Simulation summary

Q: What does DFT-PBEsol give for tetragonal CsRbCaCl$_4$ (I4mm) ((001) plane strained biaxially by +2.4%)?
A: The E$_{strain}$ is 5.017 meV atom⁻¹ and the mean in-plane stress σ$_∥$ (positive = tensile) is 0.940 GPa.